First-principles data

Co (space group P63/mmc), interstitial C, ferromagnetic, most stable site, C next to 6 Co
functional: RPBE
d_min(C-Co): 1.86 Å
d(C–nearest ideal Co site): 1.77 Å